Computed values

The (100) face of CaZrV2O8 [#119] (film thickness 7.0 Å) was studied in PBEsol, where its ionization potential equals 7.5 eV.
A (010) thin film of Y2IrGe (~8 Å thick, indexed on the ordered crystal's axes) was studied in MVS, where its calculated band gap equals 0.0 eV.
A (110) thin film of K2CuO2 (~11 Å thick, indexed on the ordered crystal's axes) was studied in PBEsol, where its E_vac − EF equals 3.7 eV.
Within PBEsol, CaTiIr2Ge [#119] is found to have an enthalpy of formation of -0.7 eV atom⁻¹.
Within LDA, Ti2WAl [#123] is found to have a DOS within ~0.2 eV of EF of 0.620 states/eV per atom and a mean Fermi speed of 3.812 10⁵ m/s.
Within HSE06, the (010) face of Ti2Nb3N5 [#12] (film thickness 6.5 Å) is found to have a calculated band gap of 0.0 eV.
Within PBEsol, the (001) surface of Ca3TaN3 [Cmcm] (5.1 Å film) is found to have an electron affinity of 2.1 eV.
Se substituting for Li in LiNbO2 [P63/mmc] (1 in 8) was studied in r2SCAN, where its mean dopant–neighbour distance over the 6 closest atoms equals 2.600 Å and its atomic volume change ΔΩ/Ω0 equals 19.13 %.
The (110) face of ordered AlP0.5Sb0.5 [#122] (film thickness 8.2 Å) was studied in r²SCAN+D3(BJ), where its electron affinity equals 4.2 eV.
The (100) face of Sr2IrO3 [#71] (film thickness 7.3 Å) was studied in PBEsol, where its surface energy equals 1.1 J/m^2.
The (010) face of SrSnS2 [#11] (film thickness 10.4 Å) was studied in HSE12s, where its ionization potential equals 4.0 eV.
Within r2SCAN, the (110) face of K2NaRhF6 [#225] (film thickness 8.9 Å) is found to have a surface energy of 0.5 J/m^2.